Computed values

Task: estimate the ωB97M-V//ωB97X-D3(BJ) result for the gas-phase dissociation GaMe(OAc)⁻ → Ga(OAc)⁻ + CH3 (remark: not checked against measurements).
Answer: dissociation energy at 0 K 2.59 eV

Task: estimate the transition-state theory on ωB97M-V//r2SCAN+rVV10 result for the ligand transfer O* + MoF6 → O-MoF5* + F*, which hands F to a top Hf atom (originally bonded to 6 O) on bare m-HfO₂(1̄11) surface (periodic surface cell, 1.31 nm² in area) (remark: not checked against measurements; a higher saddle may lie on the way).
Answer: log10 of the kinetic constant in s⁻¹ for the adsorbed molecule passing over the barrier at 150 °C 10.8, log10 of the kinetic constant in s⁻¹ for the adsorbed molecule passing over the barrier at 250 °C 11.2 and log10 of the kinetic constant in s⁻¹ for the adsorbed molecule passing over the barrier at 350 °C 11.4

Q: What does r2SCAN on HSE06 geometries give for As on Si's site in beta-Si3N4 in P63/m (charge 0, spin 1/2, about Cs symmetry) (remark: this charge is never the stable one)?
A: The N↑ − N↓ summed over all As atoms is 0.30 electrons, the N↑ − N↓ summed over all N atoms is 0.61 electrons and the N↑ − N↓ summed over all Si atoms is 0.09 electrons.

Task: estimate the rev-vdW-DF2//r2SCAN+rVV10 result for HfCp2Cl2 adsorbed on diamond(100)-(2×1), with one H on each dimer atom (adsorbed without dissociation, 0.99/nm²) (remark: not checked against measurements).
Answer: adsorption energy, negative when adsorption is favourable -0.54 eV

Q: What does r2SCAN+rVV10 give for one H2 molecule in organosilicate glass (SiCOH) with CH3/Si = 2/3 (Si₂₇C₁₈O₄₅H₅₄ model) (bottleneck of one cell, centre to nearest atom in the undisturbed glass: 1.58 Å, closest contact: H–H 2.11 Å, transition state) (remark: the glass is a bond-switching model)?
A: The highest harmonic vibrational wavenumber of the guest in the rigid glass is 4390 cm⁻¹, the 2nd highest harmonic frequency of the guest (host atoms fixed) is 400 cm⁻¹, the harmonic wavenumber ν̃ of the 3rd highest guest mode in a rigid glass matrix is 290 cm⁻¹, the 4th highest harmonic frequency from the guest-only partial Hessian is 250 cm⁻¹ and the 5th highest harmonic frequency from the guest-only partial Hessian is 190 cm⁻¹.

Q: What does ωB97M-V/SMD//B3LYP-D4 with 12 explicit outer waters give for aqueous [Fe(C5H7O2)(H2O)4]⁺ (octahedral, quintet, ligand bound by 2 carbonyl O; ligand, in any protonation state: acetylacetonate)?
A: The total IAO charge on the outer water molecules is 0.26 e.

Q: What does PBEsol + Boltzmann transport with a constant relaxation time give for ZrTiTe4 in P2/m (r2SCAN structure, axes b < c < a) (remark: the same calculation in r2SCAN missed its lab check on Hall coefficients for a constant mean free path; without dispersion, so weakly bound layers or chains may lie too far apart; so anisotropic that a polycrystal's value can lie far from the mean)?
A: The low-field ordinary Hall constant at 295 K, averaged over field directions (positive if hole-like) is 6.20 ×10⁻¹⁰ m³/C.

Task: estimate the ωB97M-V/C-PCM//B3LYP-D4 result for the aqueous cleavage of the Si-N bond of Si(OSiH3)2(OH)-NHSiH3 (a cluster model of silicon oxynitride) by water (3 further explicit waters, in pure water, an alternative to the lowest path found, associative path) (remark: this method missed its lab check; ωB97M-V's Si-N barriers are far below those from measured etch rates).
Answer: activation free energy at 25 °C (largest rise from the reactants or any earlier minimum) 92.1 kJ/mol